According to r2SCAN meta-GGA, Al2 Ni2 Zn1 (P4/mbm, tetragonal) has an interband contribution to ε_2 at 3 eV of 12 and an interband contribution to ε_2 at 5 eV of 9.1. At the r2SCAN meta-GGA level, Ba2 Cr1 H7 (C2/c, monoclinic) shows an average volume per atom of 14.5 Å^3/atom. At the r2SCAN meta-GGA level, Ga1 Rh3 Y3 (Cmcm, orthorhombic) shows an average volume per atom of 20.4 Å^3/atom. According to r2SCAN meta-GGA, Cu2 Mg1 Y2 (Immm, orthorhombic) has a number of electrons in occupied 4d states per Y atom of 2.3, a DOS-weighted average of E − E_F over occupied Y 4d states of -1.78 eV, a number of electrons in occupied 3d states per Cu atom of 9.7 and a DOS-weighted average of E − E_F over occupied Cu 3d states of -3.28 eV. According to r2SCAN meta-GGA, Al1 Au1 Pd5 (P4/mmm, tetragonal) has a number of electrons in occupied 4d states per Pd atom of 9.4, a DOS-weighted average of E − E_F over occupied Pd 4d states of -2.40 eV, a number of electrons in occupied 5d states per Au atom of 9.7, a DOS-weighted average of E − E_F over occupied Au 5d states of -4.07 eV, a number of electrons in occupied 3p states per Al atom of 1.8 and a DOS-weighted average of E − E_F over occupied Al 3p states of -3.52 eV. According to r2SCAN meta-GGA, Ga2 Pt1 Ti1 (Cmcm, orthorhombic) has a magnitude of the Ga quadrupole coupling constant of 10.8 MHz and a maximum gallium nuclear quadrupole resonance (NQR) frequency of 5.83 MHz. According to r2SCAN meta-GGA, Ba1 Pd12 Si6 (R-3m, rhombohedral) has a V_zz at the Ba nucleus of -2.27 ×10²¹ V/m², an electric field gradient asymmetry η at the barium nucleus of 0.00, a magnitude of the Ba quadrupole coupling constant of 13.0 MHz, a maximum barium nuclear quadrupole resonance (NQR) frequency of 6.48 MHz, a V_zz at the Si nucleus of 2.26 ×10²¹ V/m² and an electric field gradient asymmetry η at the silicon nucleus of 0.38. At the r2SCAN meta-GGA level, Cd1 Ce1 Pd1 (P-62m, hexagonal) shows a closest Pd–Cd contact distance of 2.79 Å and a closest Ce–Pd contact distance of 3.09 Å. At the r²SCAN+rVV10 level, Cl2 F2 Np1 (P-1, triclinic) shows a net magnetization of 0.00 Bohr magnetons per atom. At the r²SCAN shifted to the HSE06 gap level, Ba4 O8 Sb1 Tb1 (Cmmm, orthorhombic) (remark: 4f levels left out) shows a direct optical absorption onset E_onset at 1 μm⁻¹ of 5.24 eV, a calculated absorption onset relative to the band gap of 0.62 eV, a direct optical absorption onset E_onset at 10 μm⁻¹ of 6.10 eV, an α_direct at λ = 589 nm of 0.00 per μm and a η_max of an ideal 0.5 μm thick solar cell (direct transitions only) of 0.0 %. According to r2SCAN meta-GGA, Fe5 P3 Tm1 (Pnma, orthorhombic) has an average Bader volume per Tm atom of 13.6 Å^3, an average Bader volume per Fe atom of 10.9 Å^3 and an average Bader volume per P atom of 16.5 Å^3. At the r²SCAN shifted to the HSE06 gap level, Cs3In3(PO4)4 (C2/c) shows a direct optical absorption onset E_onset at 1 μm⁻¹ of 6.23 eV, a calculated absorption onset relative to the band gap of 1.04 eV, a direct optical absorption onset E_onset at 10 μm⁻¹ of 6.97 eV, an α_direct at λ = 589 nm of 0.00 per μm and a η_max of an ideal 0.5 μm thick solar cell (direct transitions only) of 0.0 %. According to r2SCAN meta-GGA, Ir1 Mn2 N1 (P-6m2, hexagonal) has an average volume per atom of 11.3 Å^3/atom. At the HSE06 hybrid DFT level, SrSc2O4 (Pnma) shows a calculated band gap E_g of 5.15 eV. According to r2SCAN meta-GGA, Ti5VC3 (Cmmm) has a formation enthalpy of -0.70 eV per atom. At the r²SCAN+rVV10 level, Cs4 Np1 S12 U3 (Im-3m, cubic) shows a m*_DOS (electrons) of 15 m₀, a N_c at room temperature of 1.4e+21 cm^-3, an energy of the next same-spin conduction band above the lowest conduction band of 0.00 eV, a spin splitting between the conduction band edges of 0.03 eV, an effective hole mass of 0.95 m₀ and a hole density-of-states effective mass of 3.0 m₀.